{"formula": "TlAuS2", "sg": "P4/mbm", "xc": "r2SCAN+rVV10", "bulk modulus [GPa]": 37, "shear modulus [GPa]": 14, "Young's modulus [GPa]": 38}
{"formula": "Li2OsNbO6", "sg": "R-3, #148", "xc": "r²SCAN", "volume [Å³/atom]": 10.9}